Crystal, System, Theory, Remark, Areal density of Hf(film)–Mo(electrode) contacts [per nm²], Closest Hf(film)···Mo(electrode) contact [Å], "avg. contact length, film Hf to electrode Mo [Å]"
shorted metal-ferroelectric-metal structure of Pca2_1 Hf0.5Zr0.5O2(001) with Mo(110) as top and bottom electrodes, "8 cation planes thick, ordered alloy, bcc Mo strained to fit the film, single domain, polarization counted from cubic fluorite, with Sn in place of all the outermost cations at its top interface, polarized toward the top interface, at the interface that the polarization points away from", r2SCAN+rVV10, not checked against measurements; an interface reacted, 12.6, 2.95, 3.42